DFT results

Within DFT-PBEsol, Hf$_{0.5}$Zr$_{0.5}$O$_2$ (Pca2₁) doped with Ti at 6.25% of the cation sublattice ((111) film at -1% biaxial strain, one quasi-random Hf15Zr15Ti2O64 cell, uniform polarization reversal through the tetragonal structure) (remark: not checked against measurements) is found to have an activation barrier for ferroelectric switching of 54.8 meV per formula unit, a ΔE between final and initial polarization states, E$_{final}$ − E$_{initial}$, with dopants kept on their original sites of 0.9 meV per formula unit and a spontaneous polarisation along c, taken as half the switched charge of 56.8 μC cm⁻².

wurtzite Al0.75Sc0.25N with B on 8.33% of the cation sites ((0001) film at 0% biaxial strain, one quasi-random Al32Sc12B4N48 cell, lowest unconstrained path found for polarization reversal in 48 formula units) was studied in DFT (LDA) (remark: not checked against measurements), where its activation barrier for ferroelectric switching equals 48.7 meV per formula unit.

Within DFT (LDA), vacancy-compensated Bi-doped Pca2₁ HfO$_2$, Bi on 12.5% of cation sites and vacancies on 3.12% of O sites (stress-free, one quasi-random Hf28Bi4O62 cell, uniform polarization reversal with the polar and spacer layers swapping roles) (remark: not checked against measurements) is found to have an activation barrier for ferroelectric switching of 36.7 meV per formula unit, a ΔE between final and initial polarization states, E$_{final}$ − E$_{initial}$, with dopants kept on their original sites of 21.7 meV per formula unit and a spontaneous polarisation along c, taken as half the switched charge of 44.6 μC cm⁻².

Within DFT-r2SCAN, vacancy-compensated B-doped Pca2₁ Hf$_{0.5}$Zr$_{0.5}$O$_2$, B on 6.25% of cation sites and vacancies on 1.56% of O sites (stress-free, one quasi-random Hf15Zr15B2O63 cell, lowest unconstrained path found for polarization reversal in 32 formula units) (remark: not checked against measurements) is found to have an activation barrier for ferroelectric switching of 67.0 meV per formula unit.

Within DFT (LDA), w-GaN:Sc with Sc at 25% of cation sites ((0001) film at 0% biaxial strain, one quasi-random Ga36Sc12N48 cell, uniform polarization reversal through the layered hexagonal structure) (remark: not checked against measurements) is found to have an activation barrier for ferroelectric switching of 376.6 meV per formula unit and a ΔE between final and initial polarization states, E$_{final}$ − E$_{initial}$, with dopants kept on their original sites of 2.0 meV per formula unit.

wurtzite Al0.67Sc0.33N with Ca on 2.08% of the cation sites and O on 2.08% of the anion sites (stress-free, one quasi-random Al31Sc16CaN47O cell, uniform polarization reversal through the layered hexagonal structure) was studied in DFT-r2SCAN (remark: not checked against measurements), where its activation barrier for ferroelectric switching equals 93.9 meV per formula unit, its ΔE between final and initial polarization states, E$_{final}$ − E$_{initial}$, with dopants kept on their original sites equals 6.4 meV per formula unit and its spontaneous polarisation along c, taken as half the switched charge equals 108.0 μC cm⁻².

orthorhombic Pca2_1 Hf$_{0.5}$Zr$_{0.5}$O$_2$ with Gd and Ge on 6.25% and 3.12% of the cation sites and compensating V_O on 1.56% of the O sites (stress-free, one quasi-random Zr15Hf14Gd2GeO63 cell, uniform polarization reversal with oxygen crossing the cation planes, through Pbcm) was studied in HSE06 on r²SCAN+rVV10 geometries (remark: not checked against measurements), where its activation barrier for ferroelectric switching equals 168.3 meV per formula unit.

Within r²SCAN+rVV10, wurtzite-type Al$_{0.75}$Sc$_{0.25}$N substituted with zinc on 18.8% of the cation sites and compensating nitrogen vacancies on 6.25% of the nitrogen sites (stress-free, one quasi-random Al27Sc12Zn9N45 cell, lowest unconstrained path found for polarization reversal in 48 formula units) (remark: not checked against measurements) is found to have an activation barrier for ferroelectric switching of 45.6 meV per formula unit.